DFT results

PBEsol gives SrCa$_2$Si (space group P4/mmm) a softest optical mode frequency at q = 0 (negative if unstable) of 59.39 1/cm. r2SCAN predicts that SnGeSTe (space group Cm) has a softest optical mode frequency at q = 0 (negative if unstable) of 23.87 1/cm.